Computed values

We ran r2SCAN meta-GGA on Ta$_{2}$Nb$_{2}$Mo$_{3}$ (R$\bar{3}$m, rhombohedral) and found that its average volume per atom is 16.8 Å3/atom. When LiPb$_{2}$BrCl$_{4}$ (C2/m, monoclinic) is calculated with r²SCAN+rVV10, the principal EFG component V$_{zz}$ at the Br site is -21.2 ×10²¹ V/m², the asymmetry parameter η of the Br EFG tensor is 0.28, the absolute value of the nuclear quadrupole coupling constant of bromine is 158 MHz and the position of the highest-frequency peak in the bromine NQR spectrum is 80.1 MHz.